Simulation summary

formula & space group & system & functional & remark & result \\
\hline
cubic Y2O3 & Ia-3 & Zr on Y's site next to interstitial O, in its lowest form at each charge & r2SCAN meta-GGA & the supercell may bias an open shell's anisotropy; unreliable, as a carrier is only weakly bound; not checked against measurements & lowest principal value of the elastic dipole (positive if it expands the crystal) (charge -2, Fermi level at the valence band top) 1.5 eV; middle principal value of the elastic dipole (positive if it expands the crystal) (charge -2, Fermi level at the valence band top) 4.0 eV; highest principal value of the elastic dipole (positive if it expands the crystal) (charge -2, Fermi level at the valence band top) 7.4 eV \\
amorphous ternary oxide containing indium and zinc in a mole ratio of 1 to 3 & - & O atom (bonded to 2 In and 2 Zn; 3.14 Å from the defect) at an O vacancy holding two H (charge +2; as one H on metal and a hydroxyl; the missing O was bonded to 3 In and 1 Zn; nearest metals Zn at 1.7 Å, In at 2.0 Å, In at 2.6 Å, In at 3.0 Å and In at 3.6 Å) & LAK on r²SCAN geometries & such values missed their lab check; a learned potential made the glass & quadrupole coupling C_Q of ¹⁷O 2.45 MHz \\
aqueous [WOF(OH)3]⁻ & - & distorted trigonal bipyramidal, doublet & ωB97M-V/SMD//B3LYP-D4 with no outer waters & - & intrinsic atomic orbital charge on W 1.96 e; intrinsic atomic orbital charge on the F ligand -0.64 e; mean intrinsic atomic orbital charge per hydroxide ligand -0.51 e; intrinsic atomic orbital charge on the oxo ligand -0.78 e; intrinsic atomic orbital charge on the most positive H 0.390 e; spin population on W 0.95 \\
hydroxylated bixbyite In2O3(111), with 3.4 bridging OH per nm² & - & reaction O-H* + InCl3 → O-InCl2* + HCl (first ligand exchange), 1.78 nm² cell & transition-state theory on HSE06-D3(BJ)//r²SCAN+rVV10 & r2SCAN+rVV10 missed its lab check on barriers; a barrierless path may exist; a higher saddle may lie on the way; the products lie above the transition state; the saddle may be that of another motion & log10 of the rate constant of crossing the barrier in s⁻¹ (from the adsorbed state, 100 °C) -8.9; log10 of the rate constant of crossing the barrier in s⁻¹ (from the adsorbed state, 200 °C) -4.2; log10 of the rate constant of crossing the barrier in s⁻¹ (from the adsorbed state, 300 °C) -1.1; log10 of the rate constant of crossing the barrier in s⁻¹ (from the adsorbed state, 400 °C) 1.1 \\
interstitial H in a stack of amorphous SiO$_{2}$ between TaN(001) electrodes with 4.0 extra O per nm² & - & within the electrode, d = 3.2 Å from interface 1, 8.0×10¹³ cm^-2 & r2SCAN meta-GGA & one site in one model; not checked against measurements & formation energy at the electrode's Fermi level (against H2 molecules) 1.37 eV \\
ZnS & F$\bar{4}$3m & under uniaxial tension along [100], all other stress components relaxed & r2SCAN meta-GGA & - & stiffness of the softest long-wavelength acoustic wave (at 30% tensile strain) 1.2 GPa \\
BN & F$\bar{4}$3m & $\mathrm{V_{B}}$-$\mathrm{S_{N}}$ complex, charge -1, spin 1/2, about C3v symmetry, nucleus: S with 3 B at 1.84 Å, part of the defect and with the most spin & HSE06 hybrid DFT & the isotropic part lacks core polarization & principal ³³S hyperfine value (smallest in size) 396 MHz; principal ³³S hyperfine value (middle in size) 396 MHz; principal ³³S hyperfine value (largest in size) 501 MHz \\
H/Ge(001)-(2×1), H-covered everywhere but the reaction site & - & reaction AsH2C(CH3)3(g) → AsHC(CH3)3* + H* (dissociative adsorption; AsHC(CH3)3 goes to the Ge atom and H to the Sn atom) at the two atoms of one dimer (bare Ge and bare Sn), 2.56 nm² supercell & r²SCAN+rVV10 & - & zero-point correction to the activation barrier (from the adsorbed state) -0.09 eV; zero-point correction to the transition-state energy (relative to the separated reactants) -0.07 eV; zero-point correction to the adsorption energy before reaction 0.02 eV; zero-point correction to the reaction energy (from the separated reactants to the product) -0.02 eV \\
cubic diamond (C) & - & point defect $\mathrm{Bi_{C}}$, charge-neutral, 1 unpaired spin & HSE06 (partly with r²SCAN force constants) + T-matrix and Boltzmann transport & the same calculation in r2SCAN missed its lab check; leaves out scattering by the defect's spin or reorientation; from a small supercell, whose images affect the defect strongly & threshold defect concentration (lowering the lattice thermal conductivity at 300 K by 10%) 8.2e+17 cm⁻³; threshold defect concentration (lowering the lattice thermal conductivity at 300 K by 50%) 1.3e+19 cm⁻³ \\
Co & Fm$\bar{3}$m & point defect $\mathrm{S_{i}}$, 1 bar S$_{2}$ atmosphere, ferromagnetic host, assuming solid solution only with no compound formed & r²SCAN on rescaled RPBE geometries & not checked against measurements; this functional tends to overestimate metals' moments & log10 of the solubility in S atoms per host atom (100 °C) -38.1; log10 of the solubility in S atoms per host atom (400 °C) -23.5; log10 of the solubility in S atoms per host atom (800 °C) -16.6 \\
ordered Hf$_{0.5}$Zr$_{0.5}$O$_{2}$ & Pc & $\mathrm{Sc_{Hf}}$-$\mathrm{C_{O}}$ complex, polar orthorhombic phase, Hf and Zr in alternate (001) planes, charge 0, spin 1/2, on the O site with 2 Hf and 1 Zr at a mean 2.11 Å, about C1 symmetry, nucleus: O with 1 C at 1.39 Å, 1 Sc at 2.05 Å and 1 Zr at 2.12 Å, 1.39 Å from the atom with the most spin & HSE06 hybrid DFT & this charge is never the stable one & net p spin on the atom (in its PAW sphere) 0.116 electrons \\
Nb at the (11-21)[1-100] symmetric tilt grain boundary in hcp Ru & - & substituting for Ru on the boundary plane, one solute atom per 0.84 nm² & r2SCAN meta-GGA & this method missed its lab check & segregation energy from a substitutional site in bulk Ru (negative if bound) -0.24 eV \\
NiSi & Pnma & randomly placed Mo atoms on Ni sites, 12.0 per 100 lattice sites, or 24% of the Ni sites & DFT (PBEsol) & a cell changed shape, which a film might not allow & root-mean-square displacement of the atoms from their lattice sites 0.17 Å; largest principal strain against the perfect crystal at equal volume (in any cell, uncertain by up to 2 points) 9.3 % \\
amorphous ternary oxide containing indium and gallium in a mole ratio of 2 to 1 & - & Ga atom (neighbours O at 1.87, 1.88 and 1.91 Å; H at 1.55 Å; nearest metal Ga at 3.17 Å; 1.56 Å from the defect) at an O vacancy holding one H (charge +1; as H on metal; the missing O was bonded to 2 In and 2 Ga; nearest metals Ga at 1.8 Å, Ga at 2.6 Å, In at 2.7 Å, Ga at 3.5 Å and Ga at 3.5 Å) & r2SCAN meta-GGA & such values missed their lab check; a learned potential made the glass; includes a lasting rearrangement of the glass & quadrupole coupling C_Q of ⁷¹Ga -24.2 MHz; field-gradient asymmetry η 0.71 \\
monoclinic (P21/c) Hf0.5Zr0.5O2 with Al on 3.12% of the cation sites, Sc on 3.12% of the cation sites and compensating vacancies on 1.56% of the O sites & - & stress-free, one quasi-random Hf15Zr15AlScO63 cell & DFT-LDA & not checked against measurements & energy relative to the polar Pca21 phase -45.2 meV per formula unit \\
non-crystalline In–Ga–Zn oxide with [In]:[Ga]:[Zn] = 1:3:2 & - & Ga atom (bonded to 4 O; 3.68 Å from the defect) at interstitial H (charge -1; as H on metal; nearest metals Zn at 1.7 Å, Zn at 1.7 Å, Ga at 2.6 Å, Ga at 3.0 Å and Zn at 3.6 Å) & LAK on r²SCAN geometries & such values missed their lab check; a learned potential made the glass; usually not the lowest form at this charge & quadrupole coupling C_Q of ⁷¹Ga 16.3 MHz \\